## Zn2AgBO4 in I-42m
DFT-HSE06 results
calculated bandgap energy: 2.08 eV